Simulation summary

DFT (r2SCAN) run on rhombohedral AcCu3Cs2F12 in R-3m finished: magnitude of the Cu quadrupole coupling constant = 75.5 MHz, highest Cu NQR frequency = 37.8 MHz, EFG Vzz (Ac) = 31.3 ×10²¹ V/m², EFG asymmetry (Ac) = 0.00
DFT (r2SCAN) run on orthorhombic TaGaBi2O7 in Imma finished: magnitude of the Ta quadrupole coupling constant = 1764 MHz, highest Ta NQR frequency = 375 MHz